DFT results

Formula	Symmetry	Case	Functional	Result	measured
RbLuZnWO6	P21	-	r2SCANh	calculated direct band gap 4.71 eV; calculated band gap with SOC 4.53 eV; mass per unit volume 7.31 g/cm^3; decomposition energy ΔEd (compound minus competing phases) 62 meV atom⁻¹	-
Na2CBr	Immm	-	DFT-HSE06	calculated direct band gap 4.84 eV	-
ordered CsGe0.5Si0.5	Ibca	-	DFT-HSE06	calculated direct band gap 1.64 eV; calculated band gap with SOC 1.62 eV	-
PZO	Pbam	-	r2SCANh	calculated direct band gap 3.93 eV; mass per unit volume 8.04 g/cm^3; decomposition energy ΔEd (compound minus competing phases) 40 meV atom⁻¹	density 8.3 g/cm³
Ge2ON2	Pnma	-	DFT-HSE06	calculated direct band gap 2.53 eV; calculated band gap with SOC 2.38 eV	-
Cs3Li2Al3TiF18	R3m	-	DFT-HSE06	calculated direct band gap 7.10 eV	-
Al2MoO6	P-31m	-	DFT-HSE06	calculated direct band gap 3.37 eV	-
Pt2ThO4	I41/a	-	DFT-r2SCAN	calculated direct band gap 0.81 eV	-
cesium perchlorate	P4/nmm	-	DFT-HSE06	calculated direct band gap 7.59 eV	-
LiSi2N3	Pbcn	-	DFT-HSE06	calculated direct band gap 6.66 eV; mass per unit volume 2.99 g/cm^3; decomposition energy ΔEd (compound minus competing phases) 12 meV atom⁻¹	-
Cu2MnTe2	P-3m1	-	DFT-r2SCAN	calculated direct band gap 0.61 eV	-
ordered CdSb0.5As0.5	Pca21	-	HSE06+D3	calculated direct band gap 0.81 eV; mass per unit volume 6.97 g/cm^3; decomposition energy ΔEd (compound minus competing phases) 3 meV atom⁻¹	-
CaLa2ZrSe6	Pnnm	-	r2SCAN+rVV10	calculated direct band gap 0.28 eV	-
LiMnSb	P4/nmm	-	DFT-HSE06	calculated direct band gap 1.52 eV	-
(C2H5ON)(As4O6)	P-1	-	r2SCAN+D4	calculated direct band gap 4.12 eV	-
In4C10F7	P1	ISPIN = 1	r2SCAN+rVV10	calculated direct band gap 0.14 eV	-
Sr2CrOsO6	P4/mcc	-	r2SCAN+U	calculated direct band gap 1.05 eV	-
β-calcium borohydride	P42/m	-	DFT-HSE06	calculated direct band gap 6.76 eV	-
La2FeTe4	P-1	-	r2SCAN+rVV10	calculated direct band gap 0.43 eV	-
LuTa7O19	P-6c2	-	DFT-HSE06	calculated direct band gap 4.89 eV; mass per unit volume 8.78 g/cm^3; decomposition energy ΔEd (compound minus competing phases) 4 meV atom⁻¹	-
Na2WTcO6	P21/c	-	DFT-HSE06	calculated direct band gap 1.52 eV; mass per unit volume 6.28 g/cm^3; decomposition energy ΔEd (compound minus competing phases) 35 meV atom⁻¹	-
Ca2MgP2	Cmc21	-	DFT-HSE06	calculated direct band gap 2.39 eV	-
Al2TeS5	P1	-	r2SCAN+rVV10	calculated direct band gap 1.43 eV	-
Li2BeCl4	R-3	-	r2SCAN0	calculated direct band gap 8.47 eV; mass per unit volume 1.73 g/cm^3; decomposition energy ΔEd (compound minus competing phases) 23 meV atom⁻¹	-